{"compound": "Ti3NbAl2N2", "space_group": "P3m1", "method": "PET-MAD-S 1.6 (machine-learned potential)", "Hill-averaged shear modulus GH [GPa]": 114.7, "modulus of elasticity (Hill average) [GPa]": 273.2, "elastic stiffness c11 [GPa]": 277.6, "elastic stiffness c12 [GPa]": 53.78, "elastic stiffness c13 [GPa]": 97.74, "elastic stiffness c33 [GPa]": 279.5}
{"compound": "hexagonal Sc₂SbS", "space_group": "No. 187", "method": "PET-MAD-S 1.6 (machine-learned potential)", "Hill-averaged shear modulus GH [GPa]": 48.46, "modulus of elasticity (Hill average) [GPa]": 120.7, "elastic stiffness c11 [GPa]": 123.0, "elastic stiffness c12 [GPa]": 35.94, "elastic stiffness c13 [GPa]": 63.56, "elastic stiffness c33 [GPa]": 153.0}
{"compound": "HfAu6Ga", "space_group": "P4/mmm", "method": "PET-OMat-S (machine-learned potential)", "remark": "doubtful: it relaxed to a cell whose proportions differ from the given one's by over 8%", "Hill-averaged shear modulus GH [GPa]": 9.33, "modulus of elasticity (Hill average) [GPa]": 27.22, "elastic stiffness c11 [GPa]": 120.0, "elastic stiffness c12 [GPa]": 110.7, "elastic stiffness c13 [GPa]": 110.9, "elastic stiffness c33 [GPa]": 111.3}
{"compound": "orthorhombic Al₂HgZnSr", "space_group": "No. 63", "method": "PET-OMAD-S (machine-learned potential)", "Hill-averaged shear modulus GH [GPa]": 29.84, "modulus of elasticity (Hill average) [GPa]": 76.50, "Γ-point frequency of the computational cell's topmost phonon branch [cm^-1]": 259.8, "energy relative to the composition-weighted average of SrZn₂Al₂ and SrHg₂Al₂ in their I4/mmm forms [meV per atom]": -6.274, "Poisson's ratio νH in the Hill approximation": 0.282, "longitudinal sound speed in the polycrystalline material [km/s]": 3.937}
{"compound": "SnPb3O6", "space_group": "R3", "method": "SevenNet-0 (machine-learned potential)", "Hill-averaged shear modulus GH [GPa]": 12.80, "modulus of elasticity (Hill average) [GPa]": 33.95, "Γ-point frequency of the computational cell's topmost phonon branch [cm^-1]": 491.5, "Poisson's ratio νH in the Hill approximation": 0.326, "longitudinal sound speed in the polycrystalline material [km/s]": 2.598, "aggregate shear-wave velocity VS [km/s]": 1.320}
{"compound": "tetragonal K₃RbPo₂", "space_group": "No. 115", "method": "PET-MAD-S 1.6 (machine-learned potential)", "Hill-averaged shear modulus GH [GPa]": 6.57, "modulus of elasticity (Hill average) [GPa]": 16.67, "Γ-point frequency of the computational cell's topmost phonon branch [cm^-1]": 143.4, "energy relative to the composition-weighted average of K₂Po and Rb₂Po in their Fm3̄m forms [meV per atom]": 6.672, "Poisson's ratio νH in the Hill approximation": 0.269, "longitudinal sound speed in the polycrystalline material [km/s]": 2.454}
{"compound": "rhombohedral Ba₃SrS₄", "space_group": "No. 166", "method": "SevenNet-0 (machine-learned potential)", "Hill-averaged shear modulus GH [GPa]": 22.64, "modulus of elasticity (Hill average) [GPa]": 57.53, "elastic stiffness c11 [GPa]": 67.48, "elastic stiffness c12 [GPa]": 25.34, "elastic stiffness c13 [GPa]": 30.35, "elastic stiffness c33 [GPa]": 70.03}
{"compound": "tetragonal CaSiO₂S", "space_group": "No. 99", "method": "MACE-MPA-0 (machine-learned potential)", "Hill-averaged shear modulus GH [GPa]": 74.65, "modulus of elasticity (Hill average) [GPa]": 187.7, "elastic stiffness c11 [GPa]": 224.7, "elastic stiffness c12 [GPa]": 121.6, "elastic stiffness c13 [GPa]": 75.23, "elastic stiffness c33 [GPa]": 183.8}